Calculations on Zn replacing Si in 4H-SiC in #186 (4H polytype, charge +1, spin 3/2, on the hexagonal site of Si, about C3v symmetry, nucleus: C with 4 Si at 1.88 to 1.89 Å, 2.95 Å from the atom with the most spin, mean of 3 alike) with DD-PBE0 on HSE06 geometries yield an isotropic ¹³C hyperfine coupling a of 2.70 MHz, an axial ¹³C hyperfine coupling b (A∥ = a + 2b) of 1.73 MHz and a net spin on the atom (in its Voronoi cell) of 0.047 electrons.